| formula | case | theory | remark | result |
|---|---|---|---|---|
| ZnSnO3 (amorphous) | reaction Sn-O + H2 → Sn-H + H-O of one molecule with one Sn-O bond, at one 1.96 Å bond picked for a low transition state, with the attacked Sn bonded to 5 O, and the leaving O to 2 Zn and 1 Sn at angles of 104° and 124° to the bond, at the transition state | r²SCAN+rVV10 | a learned potential made the glass; reducing the cations instead may be far more favourable; the attacked bond doesn't fully break; a higher saddle may lie on the way | Bader charge of the attacked Sn 2.47 e; Bader charge of the leaving O -1.20 e; Bader charge of the molecule's attacking H -0.37 e; Bader charge of the transferred H 0.44 e |
| SnO2 (amorphous) | reaction Sn-O + CH3OH → Sn-OCH3 + H-O of one molecule with one Sn-O bond, before exposure to the molecule, at a single typical 2.13 Å bond, target Sn 6-fold coordinated by O, leaving O 3-fold by Sn at 99° and 105° to the bond | r²SCAN+rVV10 | a learned potential made the glass | Bader charge of the attacked Sn 2.52 e; Bader charge of the leaving O -1.26 e |